rhombohedral Ag1 F6 Pt1 (space group R3̄, rhombohedral), +3% uniaxial strain along [1-100] | PET-MAD-S 1.6 (machine-learned potential) | cell volume per atom 14 Å³ per atom
rhombohedral Ba2 In2 Mn1 O6 (space group R3̄m, rhombohedral) | PBEsol+DMFT | long-time d-shell moment in the paramagnet (maximum over sites) 3.121 μB | largest equal-time local magnetic moment of any d shell 3.315 μB
Cd3Zn5Te8 (space group R3m) | PET-OMAD-S+D3(BJ) (machine-learned potential) | elastic modulus C44 16.49 GPa | VRH Poisson's ratio 0.332 | longitudinal sound velocity v_l (polycrystalline) 3.547 km/s | speed of sound (shear waves, polycrystal) 1.779 km/s | Debye temperature from elastic constants 193.1 K
trigonal C1 Ge8 Si3 (space group P3m1, trigonal) | DFT-r2SCAN | cell volume per atom 20 Å³ per atom
BaSbAs (space group P21/m) | PET-MAD-S 1.6 (machine-learned potential) | cell volume per atom 33 Å³ per atom
orthorhombic Al3 Ga4 N4 P3 (space group Imm2, orthorhombic), +4.5% uniaxial strain along [010] | r2SCAN+rVV10 | cell volume per atom 15 Å³ per atom
rhombohedral Ag3 Rh1 Sr4 (space group R3̄m, rhombohedral) | LAK (remark: doubtful: it includes the strain energy of another functional's geometry) | E_form -0.2 eV/atom
Ta2Zn2C (space group R-3m), on the lattice of Ta2Au2C | DFT-r2SCAN | density of states within about 0.2 eV of the Fermi energy 0.444 states/eV per atom | elastic modulus C11 188.9 GPa | elastic modulus C12 89.30 GPa | elastic modulus C13 54.85 GPa | elastic modulus C33 153.9 GPa | elastic modulus C44 -3.31 GPa
rhombohedral Bi2 Ge1 Te4 (space group R3̄m, rhombohedral), R-3m order with 40% unlike pairs | r2SCAN+rVV10 | unit-cell edge length a 4.337 Å | c-axis lattice parameter 42.02 Å | D_calc 7.285 g/cm3 | mean nearest-neighbour distance 3.030 Å [measured: Bi2 Ge1 Te4 (trigonal, R-3m): a = 4.322 Å, density 7.512 g/cm³ (calculated from X-ray cell)]
CoPdNi4 (space group Pm) | DFT-PBEsol | mean distance d_avg of the 12 nearest atoms from the Pd site 2.539 Å
FeCoB2 (space group Amm2) | SevenNet-0 (machine-learned potential) | G_Hill 92.91 GPa | Young's modulus E in the Hill approximation 250.6 GPa | VRH Poisson's ratio 0.348 | longitudinal sound velocity v_l (polycrystalline) 7.444 km/s | speed of sound (shear waves, polycrystal) 3.591 km/s | Debye temperature from elastic constants 604.4 K
AlB2-type niobium diboride | DFT-r2SCAN | Debye temperature from elastic constants 872.6 K [measured: Debye temperature 606 K (calorimetric, low-temperature heat capacity)]